{"formula": "Ba2TiO4", "sg": "I4/mmm", "case": "(001) surface, 6.7 Å film", "xc": "PBEsol", "remark": "doubtful: it includes the strain energy of another functional's geometry", "specific surface energy [J m⁻²]": 0.4}
{"formula": "Ag2HgSiTe4", "sg": "I-42m", "case": "(100) surface, 12.6 Å film", "xc": "PET-MAD-S 1.6 (machine-learned potential)", "specific surface energy [J m⁻²]": 0.4}